ZrPd2Zn (#194) / DFT (PBEsol) / E_form -0.7 eV atom⁻¹
Ba3Sn2O7 (Cmmm) / MACE-MPA-0+D3(BJ) (machine-learned potential) / E_form -2.5 eV atom⁻¹
VMnAl2 (#216) / DFT (PBEsol) / E_form -0.3 eV atom⁻¹
Ca2PH (#164) / r2SCAN meta-GGA / E_form -0.8 eV atom⁻¹
Mn2FeHf3Sb6 (P-31m) / AM05 (remark: doubtful: it includes the strain energy of another functional's geometry) / E_form -0.1 eV atom⁻¹
TaMoCN (#160) / PET-OMAD-S (machine-learned potential) / E_form -0.6 eV atom⁻¹
Rb2CsKAg4Te4 (#12) / PET-OMAD-S (machine-learned potential) / E_form -0.6 eV atom⁻¹
Ti2C (#136) / MACE-MPA-0 (machine-learned potential) / E_form -0.7 eV atom⁻¹
Cu2Al2SeSTe2 (C2) / PET-MAD-S 1.6+D3(BJ) (machine-learned potential) / E_form -0.6 eV atom⁻¹
ordered AlSb0.4As0.6 (#8) / WC (remark: doubtful: it includes the strain energy of another functional's geometry) / E_form -0.3 eV atom⁻¹
Zr2CAs (#160) / HSE06 hybrid DFT / E_form -1.1 eV atom⁻¹
HfZr3Zn4 (Im-3m) / r2SCAN meta-GGA / E_form -0.3 eV atom⁻¹